Formula, Space group, System, Method, Remark, "Hole-capture cross section of the 0 charge state at 300 K, direct multiphonon process [cm²]"
4H-SiC, P6_3mc, "silicon on the carbon site complexed with a vacant carbon site (Si(C)–Va(C)), C h site and C k site, spin polarization 1 μB at q=+1, 0 μB at q=0, metastable atomic arrangement at q=+1", r2SCAN + one-dimensional multiphonon theory with HSE06 coupling, "such values missed their lab check badly, and real capture can be far faster", 1.1e-15